crystal, symmetry, functional, E_f [eV atom⁻¹]
GeSi9, I-4, MS1, 0.01